HfO2 (P42/nmc) was studied in hybrid DFT (HSE06), where its electron effective mass equals 0.85 m_e.

Within DFT (r2SCAN), Sc2FeGaC (P4/mmm) is found to have a lattice constant a of 4.532 Å, a lattice constant c of 3.625 Å, a density of 5.074 g/cm³ and a mean distance to the nearest neighbour of 2.212 Å.